Simulation summary

r2SCAN+rVV10 gives CsCuNpTe3 in Cmcm a bulk elastic modulus of 26 GPa. DFT (r2SCAN) gives Cr2S3 in R3 a calculated density of 3.96 g/cm^3, a decomposition energy (negative if stable) of 65 meV per atom and a cohesive energy per atom of 4.15 eV/atom. Measurements on Cr2S3 (phase not stated) find a cohesive energy of 4.05 eV per atom (heats of formation). Measurements on Cr2S3 (rhombohedral, R-3) find a density of 3.92 g/cm³ (theoretical density). r2SCAN+rVV10 gives Co3O4 in Fd-3m a conduction band edge spin splitting of 0.00 eV. DFT (r2SCAN) gives HgCu2SiSe4 in Pmn21 a V/N of 22.5 Å3/atom. r2SCAN+rVV10 gives Ag2NaPS4 in I222 a net magnetization of 0.00 μ_B/atom. DFT (r2SCAN) gives CsRuP2O8 in C2/m a V/N of 15.5 Å3/atom. r2SCAN+U gives VFeO3 in Pna21 a V/N of 10.7 Å3/atom. the Bethe-Salpeter equation (on r2SCAN's bands) predicts that Na2H3F5 in Cm has a S1 exciton binding energy (BSE) of 2.381 eV, an energy separation from S1 to the first bright excitonic state of 364 meV, an offset above S1 of the lowest singlet exciton that is not optically dark of 364 meV, a total oscillator strength density of the lowest-lying bright exciton of 1.94 per nm³, a f_osc (first bright exciton, optimal polarization) of 5.8 per nm³ and an E(S1) − E(T1) of 193.0 meV. DFT (r2SCAN) gives TiFe2Ni3O8 in R-3m a maximum local magnetic moment of 3.56 μ_B, a magnetic polarization J of 0.33 T and an E(lowest non-FM order) − E(FM) of -183 meV per magnetic atom. As measured, Ni1.5FeTi0.5O4 (alloy, spinel, Fd-3m) has a saturation moment per atom of 0.207 μB (from measurements above 20 K). DFT (r2SCAN) predicts that Mn4PrSr3O12 in Amm2 has a V/N of 11.1 Å3/atom. r2SCAN+rVV10 predicts that ordered CoTe0.5Se0.5 in P4mm has a V/N of 20.1 Å3/atom. DFT (r2SCAN) gives Sm2Sb2AsTe in P4mm a V/N of 27.9 Å3/atom. DD-r2SCANH with spin-orbit coupling gives HfBe2Ba2O6 in R-3m a lowest direct band-to-band transition energy minus band gap in DD-r2SCANH of 0.00 eV. r2SCAN+rVV10 gives LaLiS2 in P3m1 a V/N of 25.2 Å3/atom. r2SCAN+rVV10 gives Tl2PbBr4 in Pbam a bulk elastic modulus of 21 GPa. r2SCAN+U predicts that MnTi6TeO16 in Cmm2 has a calculated density of 4.66 g/cm^3 and a decomposition energy (negative if stable) of 25 meV per atom.